{"compound": "PdPtF5", "space_group": "C2/c", "method": "r2SCAN meta-GGA", "Pd-site μ_spin magnitude (incl. SOC) [μB]": 1.01}
{"compound": "K3La3HfS8", "space_group": "R-3m", "method": "r2SCAN+rVV10", "mean atoms-in-molecules (AIM) basin volume for K [Å^3]": 21.6, "mean atoms-in-molecules (AIM) basin volume for La [Å^3]": 21.5, "mean atoms-in-molecules (AIM) basin volume for Hf [Å^3]": 12.7, "mean atoms-in-molecules (AIM) basin volume for S [Å^3]": 34.7}
{"compound": "Ra2ScO3F", "space_group": "I4mm", "method": "r2SCAN meta-GGA", "calculated lowest direct energy gap with spin–orbit effects [eV]": 4.17}
{"compound": "ScZr5In2", "space_group": "Pbam", "method": "r2SCAN meta-GGA", "CIE 1976 lightness": 80, "redness (a*)": 1, "b* (CIELAB color)": 6, "chroma C*": 6}
{"compound": "C40 TiSi2", "space_group": "P6222", "method": "r2SCAN meta-GGA", "mean imaginary dielectric constant ε₂ due to interband transitions at wavelengths of 800 to 2500 nm": 27}
{"compound": "Sr2YBiO6", "space_group": "R-3", "method": "r2SCAN meta-GGA", "Bi-site Vzz [×10²¹ V/m²]": 0.29, "EFG asymmetry (Bi)": 0.00, "Bi quadrupolar coupling constant CQ (absolute value) [MHz]": 2.91, "highest ν_NQR(Bi) [MHz]": 0.486, "O-site Vzz [×10²¹ V/m²]": 8.03, "EFG asymmetry (O)": 0.26}
{"compound": "Rb3Er(PO4)2", "space_group": "P-3m1", "method": "r2SCAN meta-GGA", "average volume per atom [Å^3/atom]": 16.1}
{"compound": "ordered Cu3Ta0.5Nb0.5Se4", "space_group": "F-43m", "method": "r2SCAN meta-GGA", "band gap pressure coefficient [meV/GPa]": -10.4, "calculated change in band gap per unit volumetric strain [eV]": 0.39, "bulk modulus −V(∂P/∂V) [GPa]": 38.0}